Computed values

Sb4 Sn3 [#166] | r²SCAN+rVV10 | calculated bandgap: 0.00 eV
La1 Mo1 O4 [#15] | HSE06, on the structure from r²SCAN+U | high-frequency dielectric constant: 4.62